Formula	Space group	Method	Result
Li2RhGe2	R-3m	r2SCAN	resistivity times mean free path along worst axis 14.9 ×10⁻¹⁶ Ω m²
TiPdAg	I4mm	r2SCAN	resistivity times mean free path along worst axis 17.9 ×10⁻¹⁶ Ω m²
SrMg11Ni	C2/m	r2SCAN	resistivity times mean free path along worst axis 15.8 ×10⁻¹⁶ Ω m²
Cu2As2Se5	C2/m	r²SCAN+rVV10	resistivity times mean free path along worst axis 123 ×10⁻¹⁶ Ω m²
Y5Ir2Au	I4/mcm	r2SCAN	resistivity times mean free path along worst axis 37.6 ×10⁻¹⁶ Ω m²
YRh2PtB	P4/mmm	r2SCAN	resistivity times mean free path along worst axis 189 ×10⁻¹⁶ Ω m²
CaCuGa	Pnma	r2SCAN	resistivity times mean free path along worst axis 23.9 ×10⁻¹⁶ Ω m²
Sr2Au3ZnIn4	P-4m2	r2SCAN	resistivity times mean free path along worst axis 19.8 ×10⁻¹⁶ Ω m²
Ca2MnPt4Ga3	P-4m2	r2SCAN	resistivity times mean free path along worst axis 35.7 ×10⁻¹⁶ Ω m²
Ca2Pd4CuGa3	P-4m2	r2SCAN	resistivity times mean free path along worst axis 16.6 ×10⁻¹⁶ Ω m²
AuPbSb	P63mc	r²SCAN+rVV10	resistivity times mean free path along worst axis 34.8 ×10⁻¹⁶ Ω m²
CuSbF6	P-31c	r2SCAN	resistivity times mean free path along worst axis 337 ×10⁻¹⁶ Ω m²
Ba4InO	I41/a	r2SCAN	resistivity times mean free path along worst axis 121 ×10⁻¹⁶ Ω m²; spin polarisation of current 42 %
Ta2Pt9Al	P4/mmm	r2SCAN	resistivity times mean free path along worst axis 43.9 ×10⁻¹⁶ Ω m²
Ca3Zn4Ga4	Immm	r2SCAN	resistivity times mean free path along worst axis 29.3 ×10⁻¹⁶ Ω m²
Ca2RuInN	P4/mmm	r2SCAN	resistivity times mean free path along worst axis 22.1 ×10⁻¹⁶ Ω m²
NdNi12B6	Cmc21	r2SCAN	resistivity times mean free path along worst axis 43.4 ×10⁻¹⁶ Ω m²
SrIrSn5	P4/mmm	r2SCAN	resistivity times mean free path along worst axis 26.2 ×10⁻¹⁶ Ω m²
Zr6MnAu2	P-62m	r2SCAN	resistivity times mean free path along worst axis 28.1 ×10⁻¹⁶ Ω m²; spin polarisation of current -7 %
SrCu6Ga6	Immm	r2SCAN	resistivity times mean free path along worst axis 17.2 ×10⁻¹⁶ Ω m²
Ta3FeB7	Cmcm	r2SCAN	resistivity times mean free path along worst axis 22.3 ×10⁻¹⁶ Ω m²
Nb3MoIr4	Pmmm	r2SCAN	resistivity times mean free path along worst axis 9.91 ×10⁻¹⁶ Ω m²
Ca4AuGa	C2/c	r2SCAN	resistivity times mean free path along worst axis 32.2 ×10⁻¹⁶ Ω m²
TaNi2Pd	I4/mmm	r2SCAN	resistivity times mean free path along worst axis 15.7 ×10⁻¹⁶ Ω m²